{"compound": "Al2BGaN4", "space_group": "I-4", "system": "at p = 4 GPa", "method": "r²SCAN", "change in volume [%]": -1.610}
{"compound": "CsCuSe", "space_group": "Cmcm", "system": "under uniaxial strain of -2.4% in the [100] direction", "method": "MACE-MPA-0+D3(BJ) (machine-learned potential)", "energy relative to the unstrained cell [meV/atom]": 1.040, "uniaxial stress, positive in tension [GPa]": -0.402}
{"compound": "Ag2GeSTe2", "space_group": "Cmc2_1", "system": "at p = 1 GPa", "method": "r²SCAN", "volume [Å³/atom]": 27}
{"compound": "GaHf3Rh6Zn2", "space_group": "Immm", "system": "at p = 15 GPa", "method": "TM", "volume [Å³/atom]": 14}
{"compound": "Mg2Rh", "space_group": "C2/c", "method": "PBEsol", "lowest optical phonon at the zone centre (negative if imaginary) [cm⁻¹]": 75.32, "electron-phonon coupling constant λ": 0.259, "electrons' mean free path at 300 K [nm]": 10.99}
{"compound": "Ir2PdY3", "space_group": "P4/mmm", "method": "MACE-MPA-0 (machine-learned potential)", "volume [Å³/atom]": 21}
{"compound": "AsCsMg", "space_group": "P4/nmm", "method": "PBEsol", "mean electron effective mass [m_e]": 0.38}
{"compound": "BaN2Sn", "space_group": "I-42d", "method": "PBEsol", "formation energy [eV/atom]": -0.4}
{"compound": "F6InSb", "space_group": "C2/m", "system": "applied [100]–[010] shear of +2.25%", "method": "r²SCAN", "mean distance to the nearest neighbour [Å]": 2.098, "shortest distance from Sb to its first shell of neighbours [Å]": 2.190, "longest distance from Sb to its first shell of neighbours [Å]": 2.202}
{"compound": "HgZn4SeTe4", "space_group": "Cm", "system": "-0.75% biaxial strain in the (001) plane", "method": "r²SCAN", "lowest optical phonon at the zone centre (negative if imaginary) [cm⁻¹]": 24.95}
{"compound": "Na3LuO3", "space_group": "Pm-3m", "method": "HSE06", "calculated smallest direct gap [eV]": 3.126, "hole mass (harmonic mean over directions) [m_e]": 0.699}
{"compound": "Sn4Se5S3", "space_group": "Cm", "method": "rev-vdW-DF2", "energy of mixing from SnS2 and SnSe2 in the Fd-3m structure [meV/atom]": 4.319}